{"compound": "cubic K4NaZn3F12", "space_group": "Im-3m", "method": "r²SCAN", "Re ε_r at 633 nm wavelength": 1.6, "ε_2 at 633 nm": 0.18}
{"compound": "monoclinic Mg4PdSn", "space_group": "C2/c", "method": "r²SCAN", "unscreened Drude plasma energy [eV]": 3.90, "lowest principal unscreened plasma frequency [eV]": 3.50, "lowest-energy plasmon [eV]": 11.34, "localized surface plasmon resonance quality factor −ε_1/ε_2 at 633 nm": 0.55, "opaque-surface solar absorptance α_sol [%]": 31, "visible transmittance T_vis at a film thickness of 10 nm [%]": 18}
{"compound": "orthorhombic indium(I) chloride (InCl)", "space_group": "Cmcm", "method": "r2SCAN+rVV10", "average In Bader charge [e]": 0.75, "average Cl Bader charge [e]": -0.75}
{"compound": "orthorhombic Cs2MgPo2", "space_group": "Ibam", "method": "r2SCAN+rVV10", "volume per atom [Å³ per atom]": 47.0}